Simulation summary

tetragonal Ni3PdGe2 (space group #99); DFT (PBEsol); reflectance at 589 nm: 54.49 %; refractive index at 589 nm: 3.041; extinction coefficient at 589 nm: 3.225; refractive index at 193 nm: 1.535; extinction coefficient at 193 nm: 1.920